DFT results

Compound, Space group, System, Theory, Remark, Maximum zone-center phonon frequency (no LO-TO splitting) [1/cm]
Ge3S4Se2, "C2/m, No. 12", -, rVV10, without LO-TO splitting, 335
Pb4CGe3, "P-4m2, No. 115", +3% (001) biaxial strain, PBEsol, without LO-TO splitting, 343
AgRbK2OI2, "I4mm, No. 107", -, r2SCAN, without LO-TO splitting, 481
SrCaNBr, "P-3m1, No. 164", -, PET-OMat-S (machine-learned potential), without LO-TO splitting, 463
TeSe2, "C2, No. 5", -, HSE06+D3(BJ), without LO-TO splitting, 213
TiRe3S6Te2, "P3m1, No. 156", -, rVV10, without LO-TO splitting, 386
Lu3CuO6, "P-1, No. 2", under uniaxial strain of +2% in the [100] direction, r2SCAN, without LO-TO splitting, 645
CdHfAs2, "R-3m, No. 166", in the MgHfAs2 lattice, PBEsol, without LO-TO splitting, 203